DFT results

| Compound | Symmetry | Case | Functional | Remark | Result |
|---|---|---|---|---|---|
| 4H-SiC | - | boron–hydrogen complex (B$_{Si}$–H$_{i}$), lowest-energy configuration for each charge state | hybrid DFT (HSE06) | not checked against measurements | lowest principal value of the elastic dipole (positive if it expands the crystal) (charge 0) -8.1 eV; middle principal value of the elastic dipole (positive if it expands the crystal) (charge 0) -8.1 eV; highest principal value of the elastic dipole (positive if it expands the crystal) (charge 0) 10.1 eV |
| polar orthorhombic HfO$_{2}$ | Pca2$_{1}$, orthorhombic | arsenic interstitial defect (As$_{i}$), in the lowest-energy configuration along its migration path | DFT (r2SCAN) | a rival form or path lies close; not checked against measurements | lowest principal value of the elastic dipole (positive if it expands the crystal) (charge -1, Fermi level at the valence band top) 21.0 eV; middle principal value of the elastic dipole (positive if it expands the crystal) (charge -1, Fermi level at the valence band top) 34.6 eV; highest principal value of the elastic dipole (positive if it expands the crystal) (charge -1, Fermi level at the valence band top) 39.7 eV |
| 2H-AlN | - | substitutional germanium on the aluminum site (GeAl), lowest-energy configuration for each charge state | hybrid DFT (HSE06) | not checked against measurements | lowest principal value of the elastic dipole (positive if it expands the crystal) (charge +1, Fermi level at the valence band top) -3.1 eV; middle principal value of the elastic dipole (positive if it expands the crystal) (charge +1, Fermi level at the valence band top) -3.1 eV; highest principal value of the elastic dipole (positive if it expands the crystal) (charge +1, Fermi level at the valence band top) 7.1 eV |
| wurtzite GaN | P6$_{3}$mc, hexagonal | platinum interstitial defect (Pt$_{i}$), lowest-energy configuration for each charge state | DD-r2SCAN | not checked against measurements | lowest principal value of the elastic dipole (positive if it expands the crystal) (charge +1, Fermi level at the valence band top) 24.9 eV; middle principal value of the elastic dipole (positive if it expands the crystal) (charge +1, Fermi level at the valence band top) 29.7 eV; highest principal value of the elastic dipole (positive if it expands the crystal) (charge +1, Fermi level at the valence band top) 32.2 eV |
| InGaZnO$_{4}$ | P2/m, monoclinic | silicon–oxygen complex (Si$_{Ga}$–O$_{i}$), cation-ordered cell, minimum-energy defect configuration for every charge state | DD-r2SCAN | not checked against measurements | lowest principal value of the elastic dipole (positive if it expands the crystal) (charge -1, Fermi level at the valence band top) -4.0 eV; middle principal value of the elastic dipole (positive if it expands the crystal) (charge -1, Fermi level at the valence band top) 5.4 eV; highest principal value of the elastic dipole (positive if it expands the crystal) (charge -1, Fermi level at the valence band top) 11.0 eV |